DFT results

amorphous InGaZnO4 with a low mass density of 5.24 g cm⁻³, O atom (bonded to 2 Ga and 1 Zn at 1.81 to 2.12 Å), sample 6, generated by quenching, no defect introduced
functional: LAK on r2SCAN geometries
remark: such values missed their lab check; a learned potential made the glass
quadrupole coupling C_Q of ¹⁷O: 5.11 MHz

amorphous Ga-Zn mixed oxide with a molar Ga-to-Zn ratio of 1:2, O atom (bonded to 3 Zn; to 4 Zn without the defect; 2.88 Å from the defect) at interstitial H (charge +1; as a hydroxyl; nearest metals Zn at 2.3 Å, Zn at 2.4 Å, Ga at 2.5 Å, Zn at 2.5 Å and Zn at 2.6 Å)
functional: HSE06 on r2SCAN geometries
remark: such values missed their lab check; a learned potential made the glass
quadrupole coupling C_Q of ¹⁷O: 4.14 MHz

amorphous In-Ga mixed oxide with a molar In-to-Ga ratio of 1:1, O atom (bonded to 2 In and 1 Ga; 2.67 Å from the defect) at interstitial H (charge +1; as a hydroxyl; nearest metals Ga at 2.4 Å, In at 2.6 Å, In at 2.6 Å, In at 2.9 Å and In at 3.2 Å)
functional: HSE06 on r2SCAN geometries
remark: such values missed their lab check; a learned potential made the glass
quadrupole coupling C_Q of ¹⁷O: 6.52 MHz

In-Ga-Zn oxide (amorphous, 1:1:4 metal atomic ratio), O atom (bonded to 4 Zn; 3.13 Å from the defect) at an O vacancy (charge +2; the missing O was bonded to 1 In, 1 Ga and 2 Zn; nearest metals Ga at 2.0 Å, Zn at 2.1 Å, Zn at 2.6 Å, In at 2.7 Å and Zn at 3.2 Å)
functional: HSE06 on r2SCAN geometries
remark: such values missed their lab check; a learned potential made the glass; includes a lasting rearrangement of the glass
quadrupole coupling C_Q of ¹⁷O: -2.41 MHz

In-Ga-Zn oxide (amorphous, 2:1:1 metal atomic ratio), O atom (bonded to 2 In, 1 Ga and 1 Zn; 2.76 Å from the defect) at interstitial H (charge -1; as H on metal; nearest metals In at 1.8 Å, In at 2.3 Å, Zn at 2.4 Å, Zn at 3.0 Å and Zn at 3.1 Å)
functional: LAK on r2SCAN geometries
remark: such values missed their lab check; a learned potential made the glass; usually not the lowest form at this charge
quadrupole coupling C_Q of ¹⁷O: -3.10 MHz

amorphous Ga-Zn mixed oxide with a molar Ga-to-Zn ratio of 1:5, O atom (bonded to 4 Zn at 1.98 to 2.08 Å), sample 2, generated by quenching, no defect introduced
functional: HSE06 on r2SCAN geometries
remark: such values missed their lab check; a learned potential made the glass
quadrupole coupling C_Q of ¹⁷O: -2.94 MHz

In-Ga-Zn oxide (amorphous, 5:1:3 metal atomic ratio), O atom (neighbours Zn at 1.98 Å (which has 4 O), In at 2.14 Å (5 O), In at 2.20 Å (5 O), In at 2.27 Å (6 O); 2.69 Å from the defect) at an O vacancy holding one H (charge +1; as H on metal; the missing O was bonded to 3 In and 1 Ga; nearest metals Ga at 1.8 Å, In at 2.2 Å, In at 2.3 Å, In at 2.3 Å and In at 3.4 Å)
functional: DFT-r2SCAN
remark: such values missed their lab check; a learned potential made the glass
quadrupole coupling C_Q of ¹⁷O: 2.84 MHz
field-gradient asymmetry η: 0.52

amorphous In2O3, O atom (bonded to 4 In at 2.09 to 2.16 Å), defect-free, quenched sample 4
functional: DFT-r2SCAN
remark: such values missed their lab check; a learned potential made the glass
quadrupole coupling C_Q of ¹⁷O: 1.57 MHz
field-gradient asymmetry η: 0.69

In-Ga-Zn oxide (amorphous, 4:1:1 metal atomic ratio), O atom (bonded to 3 In and 1 Ga; 3.75 Å from the defect) at an O vacancy holding one H (charge +1; as H on metal; the missing O was bonded to 3 In and 1 Zn; nearest metals In at 2.0 Å, In at 2.2 Å, Zn at 2.3 Å, In at 2.4 Å and Zn at 3.2 Å)
functional: DFT-r2SCAN
remark: such values missed their lab check; a learned potential made the glass
quadrupole coupling C_Q of ¹⁷O: 2.19 MHz
field-gradient asymmetry η: 0.46

In-Ga-Zn oxide (amorphous, 1:3:2 metal atomic ratio), O atom (bonded to 2 In, 1 Ga and 1 Zn; 3.76 Å from the defect) at interstitial H (charge -1; as a hydroxyl; nearest metals Ga at 2.4 Å, In at 2.7 Å, In at 2.8 Å, Ga at 3.1 Å and Zn at 3.4 Å)
functional: LAK on r2SCAN geometries
remark: such values missed their lab check; a learned potential made the glass; metals trap two of the electrons, and in HSE06 such forms are almost never as stable as charge +1; the sign means little, as η is near 1
quadrupole coupling C_Q of ¹⁷O: -4.21 MHz

In-Ga-Zn oxide (amorphous, 4:2:3 metal atomic ratio), O atom (bonded to 2 In and 2 Zn; 2.92 Å from the defect) at interstitial H (charge +1; as a hydroxyl; nearest metals Zn at 2.3 Å, Zn at 2.4 Å, Zn at 2.8 Å, In at 2.9 Å and Zn at 2.9 Å)
functional: LAK on r2SCAN geometries
remark: such values missed their lab check; a learned potential made the glass; the sign means little, as η is near 1
quadrupole coupling C_Q of ¹⁷O: -1.17 MHz

In-Ga-Zn oxide (amorphous, 3:2:1 metal atomic ratio), O atom (bonded to 1 In and 2 Ga; 3.60 Å from the defect) at an O vacancy (charge +2; the missing O was bonded to 2 In and 1 Ga; nearest metals In at 2.0 Å, In at 2.4 Å, Ga at 2.6 Å, Ga at 3.0 Å and Ga at 3.4 Å)
functional: LAK on r2SCAN geometries
remark: such values missed their lab check; a learned potential made the glass
quadrupole coupling C_Q of ¹⁷O: 5.49 MHz

In-Ga-Zn oxide (amorphous, 1:1:2 metal atomic ratio), O atom (bonded to 2 In and 2 Zn at 1.92 to 2.24 Å), sample 2, generated by quenching, no defect introduced
functional: r2SCAN with semicore states
remark: such values missed their lab check; a learned potential made the glass
quadrupole coupling C_Q of ¹⁷O: -1.57 MHz

amorphous In-Ga-Zn oxide (In:Ga:Zn = 3:1:2), O atom (bonded to 3 In at 2.10 to 2.24 Å), defect-free, quenched sample 1
functional: LAK on r2SCAN geometries
remark: such values missed their lab check; a learned potential made the glass
quadrupole coupling C_Q of ¹⁷O: 4.43 MHz

amorphous In-Ga oxide (In:Ga = 1:2), O atom (bonded to 2 In and 1 Ga at 1.84 to 2.21 Å) (the higher in coupling of 2 such), defect-free, quenched sample 2
functional: r2SCAN with semicore states
remark: such values missed their lab check; a learned potential made the glass
quadrupole coupling C_Q of ¹⁷O: 5.13 MHz